Simulation summary

When a surface Ga atom (bonded to 5 O; 4.4 Å below the adsorbate-free surface's top heavy atom) beside intact adsorbed AlMe2Cl on am-InGaZnO4 with a surface OH concentration of 6.9 per nm² (coverage 0.86 per nm²) is calculated with r²SCAN+rVV10 (remark: one small patch, and a learned potential made the glass; the surface is metastable, as it has a lower form; a bond of the surface opens), the shortest Ga–O bond length is 1.86 Å and the largest bond length d(Ga–O) is 2.05 Å.

We ran r²SCAN on HSE06 geometries on a Si-site vacancy in beta-Si3N4 (charge -1, spin 1/2, about C1 symmetry, nucleus: N with 3 Si at 1.74 to 1.75 Å, 2.59 Å from the atom with the most spin) (remark: in a test radical the isotropic part was over 25% off the all-electron value) and found that its isotropic ¹⁴N hfcc is 13.4 MHz and its dipolar hyperfine coupling T of ¹⁴N (A∥ = A_iso + 2T) is 5.85 MHz.

We ran HSE06 on O in an interstitial position paired with a substitutional Zn impurity in Si (charge -1, spin 1/2, about Cs symmetry, nucleus: Si with 4 Si at 2.36 to 2.37 Å, 3.87 Å from the atom with the most spin, mean of 2 alike) (remark: the isotropic part lacks core polarization) and found that its smallest-magnitude principal value of the ²⁹Si hyperfine tensor is -18.0 MHz, its ²⁹Si hyperfine parameter A_2 (principal values ordered by magnitude) is -18.4 MHz and its largest-magnitude principal component of A(²⁹Si) is -28.1 MHz.

We ran HSE06 ΔSCF on r²SCAN+rVV10 geometries on a Hf atom (in C3H9HfNO; bonded to O and N, and to 2 O of the surface) of the adsorbed product of the step (O)2Hf(NEtMe)2* + H2O → (O)2Hf(NEtMe)(OH)* + HNEtMe (earlier: Hf(NEtMe)4 binds at O-H and loses NEtMe as HNEtMe, then the grafted group loses NEtMe as HNEtMe to another O-H) on amorphous SiO2 with 4.1 OH per nm² (coverage 0.69 per nm²) (remark: not checked against measurements; one small patch, and a learned potential made the glass; the surface is metastable, as it has a lower form; the product may have lower forms; less sure for a transition metal in a compound) and found that its ΔBE(Hf 4f7/2) vs. Hf bonded to 4 N in Hf(NEtMe)4(g) is 1.99 eV.

When H in an interstitial position in tetragonal HfO2 is calculated with DD-RSH-CAM (remark: this charge state isn't settled), the d_NN(H–O) at q = +1 is 0.99 Å and the d_NN(H–Hf) at q = -1 is 2.24 Å.

When the first intermediate in the aqueous cleavage of the Ge-H bond of Ge(OH)3-H by OH⁻ (3 further explicit waters, etchant at 1 mol/L, associative path; at this point: adduct) is calculated with B3LYP-D4/C-PCM, the d(Ge–H) for the bond to the leaving group is 1.541 Å.

We ran r²SCAN+rVV10 on HF on a fluorinated bixbyite In2O3(111) slab with 10.1 surface F per nm² (coverage 0.56 per nm², intact) (remark: one of several forms of this termination) and found that its minimum F-In distance between adsorbate F and surface In is 2.16 Å, its shortest H-bond length, F-H···F, measured from the adsorbate's H to the acceptor F is 1.26 Å and its largest change in F-H bond length on adsorption is 0.138 Å.

When O interstitial in amorphous In-Ga-Zn-O (In:Ga:Zn = 2:3:1) (at a site where it rests at charge 0 as a peroxide ion, with O bonded to Ga at 1.97 Å, In at 2.33 Å, In at 2.58 Å, and O bonded to In at 2.29 Å, In at 2.43 Å, Fermi level at the conduction band minimum, against ½O2) is calculated with HSE06 (remark: a learned potential made the glass; not checked against measurements, and a related check on crystals missed; one site in one model), the defect formation energy, q = 0 is 1.05 eV and the defect formation energy, q = -2 is -1.47 eV.

We ran DD-r²SCAN on Ni replacing La in hexagonal La2O3 in P-3m1, No. 164 (in its lowest form at each charge) (remark: the supercell may bias an open shell's anisotropy; not checked against measurements) and found that its slope of the defect formation energy versus biaxial strain in the (001) plane (tensile positive) for charge state 0 is 198 meV/%, its rate of change of the formation energy with uniaxial-stress tensile strain along [100], q = 0, lowest value over orientations is 37 meV/% and its strain derivative of the defect formation energy for uniaxial stress along [100] (tensile strain positive), charge state 0, maximum over defect orientations is 39 meV/%.

When decomposition of adsorbed Ru(PF2)2(PF3) to adsorbed Ru(PF2)2 and adsorbed PF3 on the Ru(0001) surface is calculated with harmonic transition-state theory on RPBE//rev-vdW-DF2 (remark: a ligand is bound by another atom than usual), the log10(k_f/s⁻¹) at 200 °C is 8.3, the log10(k_f/s⁻¹) at 300 °C is 9.2 and the log10(k_f/s⁻¹) at 400 °C is 9.7.

We ran unimolecular rate theory on ωB97M-V//PBE0-D3(BJ) on gaseous WO2 (10 Pa in 100 Pa of N2) (remark: this method missed its lab check on main-group rates; unsure, as CCSD(T) disagrees; spin-contaminated; spin-orbit coupling is treated only roughly; a ground state's spin is unsure) and found that its common logarithm of the upper bound to the total one-step unimolecular thermal decomposition rate in s⁻¹ at 100 °C is -78.1, its common logarithm of the upper bound to the total one-step unimolecular thermal decomposition rate in s⁻¹ at 200 °C is -59.6, its common logarithm of the upper bound to the total one-step unimolecular thermal decomposition rate in s⁻¹ at 300 °C is -47.5 and its common logarithm of the upper bound to the total one-step unimolecular thermal decomposition rate in s⁻¹ at 400 °C is -39.0.

We ran CCSD(T)//PBE0-D3(BJ) on the gas-phase reaction Ta(OEt)5 + H2 → TaH(OEt)4 + EtOH (remark: not checked against measurements) and found that its ΔH_298K for the reaction is 132.4 kJ mol⁻¹.

When the gas-phase dissociative ionization e⁻ + Zr(OMe)3 → Zr(OMe)2⁺ + OCH3 + 2 e⁻ is calculated with r²SCAN-D4//ωB97X-D3(BJ) (remark: not checked against measurements), the 0 K thermochemical limit for the reaction is 10.68 eV.

When cyclo[C(C)CHCHCHCH]_ad → CHCHCHCHCC_ad on the (110) surface of Mo is calculated with rev-vdW-DF2 (remark: not checked against measurements), the reaction energy at infinite separation of the adsorbed species is -0.55 eV.

When TaCl5 adsorbed on bare C54-TiSi2(001) (coverage 0.64 per nm², intact) is calculated with rev-vdW-DF2 (remark: the thin slab distorts; the surface is metastable, as it has a lower form; at best metastable, as a reacted form is lower in r2SCAN+rVV10), the minimum Ta-Si distance between adsorbate Ta and surface Si is 2.56 Å.

We ran r²SCAN+rVV10 on copper (100) surface, bare before adsorption, with 23.7 × 10¹⁴ H atoms/cm² adsorbed (1.01 nm² cell) (remark: a rebuilt layer, which a real surface needn't reach) and found that its no. of broken back bonds (whole cell) is 24.

When the initial uptake of (2,4-dimethylpentadienyl)(ethylcyclopentadienyl)ruthenium after the inhibitor acetylacetone (enol) (100 Pa; a layer with a one-molecule gap in each cell wherever it stays) on uncovered TiN(100) vs. amorphous Si3N4 functionalized with NH2 at 4.3/nm² and NH at 4.3/nm² (precursor at 10 Pa) is calculated with transition-state theory on optB88-vdW//r²SCAN+rVV10 (no better than guessing on published processes) (remark: r2SCAN+rVV10 missed its lab check on sticking probabilities; first steps on ideal surfaces, not a film's selectivity; one patch of a glass that a learned potential made; the slab has a lower form; this approach missed its lab check on selectivity; uptake on Si3N4 may be too low; uptake on TiN(100) may be too low), the log₁₀ of the uptake selectivity ratio, TiN(100) over Si3N4, at 150 °C is -31.3, the log₁₀ of the uptake selectivity ratio, TiN(100) over Si3N4, at 250 °C is -25.3 and the log₁₀ of the uptake selectivity ratio, TiN(100) over Si3N4, at 350 °C is -21.2.

When the gas-phase reaction CF3CN⁻ → CF3⁻ + CN (parent molecule: trifluoroacetonitrile) is calculated with ωB97M-V//ωB97X-D3(BJ) (remark: not checked against measurements), the ΔE of dissociation at 0 K is 3.36 eV.

When H in an interstitial position paired with an As-site vacancy in GaAs (charge -1, spin 1/2, about C1 symmetry, nucleus: Ga with 4 As at 2.45 to 2.46 Å, 4.14 Å from the atom with the most spin) is calculated with HSE06 (remark: this charge is never the stable one; the isotropic part lacks core polarization), the ⁶⁹Ga A-tensor eigenvalue of least magnitude is 108 MHz, the intermediate-magnitude principal value of the ⁶⁹Ga hyperfine tensor is 110 MHz and the largest-magnitude principal value of the ⁶⁹Ga hyperfine tensor is 130 MHz.

When a Zn atom (bonded to 4 O at 1.86 to 2.17 Å; 4.3 Å from the defect's centre; 1.3 Å into the amorphous InGaZnO4 from the interface) at an O vacancy with added H (charge +3; 1.2 Å into the amorphous InGaZnO4 from the interface) in a stack of amorphous InGaZnO4 with an amorphous SiO2 overlayer is calculated with HSE06 ΔSCF (remark: atoms' shifts narrowly missed their lab check; one small model of the interface; includes a wider rearrangement of the stack; atoms move off their sites; the passivant doesn't stay bonded at the defect), the Zn 2p binding energy shift with respect to the same atom without the defect is 1.19 eV.

We ran HSE06 on a single O2 molecule in an interstitial position in amorphous 1:2 In-Ga oxide (mean over sites beside voids) (remark: a learned potential made the glass; not checked against measurements, and a related check on crystals missed) and found that its E_c − ε(0/2−) is 0.80 eV, its E_c − ε(0/1−) is 0.96 eV and its E_c − ε(1−/2−) is 0.63 eV.

When CHC(ads) on tetragonal WSi2(112), Si termination (1.24 nm² cell) is calculated with rev-vdW-DF2 (remark: the surface itself rearranges), the surface work function at 0.8 adsorbates/nm² is 4.54 eV, the average net Bader charge on each adsorbate at 0.8 nm^-2 is -2.31 e, the surface work function at 1.6 adsorbates/nm² is 4.51 eV, the average net Bader charge on each adsorbate at 1.6 nm^-2 is -2.34 e, the surface work function at 4.8 adsorbates/nm² is 4.29 eV and the average net Bader charge on each adsorbate at 4.8 nm^-2 is -2.28 e.

When interstitial Al in Al2Lu in Fd-3m, No. 227 (Al-Al dumbbell on Al's site, oriented about ⟨10-1⟩) is calculated with PBEsol + dilute-defect thermodynamics (remark: not checked against measurements), the effective defect formation energy E_f,eff from the local Arrhenius slope of concentration at 300 °C, stoichiometric compound is 3.96 eV, the effective defect formation energy E_f,eff from the local Arrhenius slope of concentration at 300 °C, off-stoichiometric with 0.2 at.% excess Al is 3.46 eV and the effective defect formation energy E_f,eff from the local Arrhenius slope of concentration at 300 °C, off-stoichiometric with 0.2 at.% excess Lu is 4.46 eV.

When cleavage of chlorine from surface-bound SiCl2F2, with SiClF2 and Cl both staying adsorbed, on CoSi2(111) terminated by silicon is calculated with r²SCAN+rVV10//rev-vdW-DF2 (remark: not checked against measurements), the reaction energy at infinite separation of the adsorbed species is -0.98 eV.

When a Zn atom (neighbours O at 1.95, 2.03, 2.09, 2.09 and 2.21 Å; nearest metal Zn at 2.67 Å; 2.82 Å from the defect) at interstitial H (charge +1; as a hydroxyl; nearest metals Zn at 2.4 Å, Zn at 2.5 Å, Zn at 2.6 Å, Zn at 2.8 Å and Zn at 2.9 Å) in amorphous In-Ga-Zn oxide (In:Ga:Zn = 1:3:6) is calculated with HSE06 ΔSCF on r²SCAN geometries (remark: not checked against measurements; a learned potential made the glass; includes a lasting rearrangement of the glass; without the cell's charged background, about 0.2 eV higher per unit of positive charge), the Zn 2p core-level shift (CLS) from the mean Zn binding energy in the pristine film is -0.28 eV.

When an O atom (bonded to 3 Ga at 1.83 to 2.02 Å) in amorphous Ga2O3 (defect-free, quenched sample 1) is calculated with r²SCAN with semicore states (remark: such values missed their lab check; a learned potential made the glass), the ¹⁷O quadrupolar coupling constant C_Q is 4.97 MHz.

We ran ωB97M-V/SMD//B3LYP-D4 on the aqueous cleavage of the Zr-O bond of Zr(OH)3-OSi(OH)3 (a cluster model of a silicate of Zr) by HF (3 further explicit waters, etchant at 1 mol/L, a path on which the metal first binds the new group) (remark: this method missed its lab check; includes the metal's uptake of water; the metal may hold too few waters; forms with a further bridge, which can be much lower, were left out) and found that its G(product complex) − G(separated reactants) at 25 °C is -58.5 kJ mol⁻¹.

When Ir in Fm-3m, No. 225 (in biaxial tension in (110), equal strains in the plane, free along its normal) is calculated with r2SCAN (remark: not checked against measurements; approximate; only a few wavevectors were tested), the soft-phonon-limited theoretical strength (true stress) is 40.2 GPa and the biaxial ε_eng at instability onset is 7.3 %.

When P on Ge's site in diamond-cubic Ge in Fd-3m (charge +1) is calculated with HSE06, the P–Ge distance to the 4 nearest Ge neighbors is 2.43 Å and the P–Ge stretching force constant for the 4 nearest Ge neighbors is 5.2 eV/Å².

We ran CCSD(T)//ωB97X-D3(BJ) on CF3CH=CHF(g) dissociating to CF3CHCH(g) and F(g) (parent molecule: (E)-1,3,3,3-tetrafluoropropene) (remark: not checked against measurements) and found that its bond cleavage energy at 0 K is 5.29 eV.

When the reaction P-O + HF → P-F + H-O of one molecule with one P-O bond in P-doped silica glass (PSG, atomic P/Si = 1/8, Si32P4O74 supercell) (at one 1.58 Å bond picked for a low transition state, with the attacked P bonded to 4 O, and the leaving O to 1 P and 1 Si at an angle of 137° to the bond, in the product) is calculated with r²SCAN+rVV10 (remark: the glass is a bond-switching model), the distance of the departing oxygen atom from the attacked phosphorus atom is 3.05 Å, the d(P–F) between the attacked atom and the F from the molecule is 1.55 Å, the distance between the F of the molecule and the transferred H is 3.90 Å and the d(O_leaving–H_transferred) is 0.98 Å.

We ran ωB97M-V/SMD//B3LYP-D4 on the aqueous oxidation of the Si-H bond of Si(GeH3)2(OH)-H (a cluster model of SiGe) by H2O2 (3 further explicit waters, etchant at 1 mol/L, multistep oxidation) (remark: this method missed its lab check) and found that its G(reactant complex) − G(separated reactants) at 25 °C is 21.8 kJ mol⁻¹, its Gibbs energy of the addition intermediate at 25 °C measured from the isolated reactants is 85.7 kJ mol⁻¹, its Gibbs free energy change from the separate reactants to transition state 2 (O–H bond formation, Si–H and O–O bond rupture, H transfer) at 25 °C is 118.0 kJ mol⁻¹ and its G(product complex) − G(separated reactants) at 25 °C is -420.6 kJ mol⁻¹.